With MS-B86bl, we obtain for Rb3Cr3Se2S4 (No. 1) (remark: doubtful: it includes the strain energy of another functional's geometry) a mixing energy relative to RbCrSe2 and RbCrS2 in the R3m structure of 8.567 meV atom⁻¹.
Calculations on Rb3Cr3SeS5 (No. 8) with LDA (remark: doubtful: it includes the strain energy of another functional's geometry) yield a mixing energy relative to RbCrSe2 and RbCrS2 in the R3m structure of 2.469 meV atom⁻¹.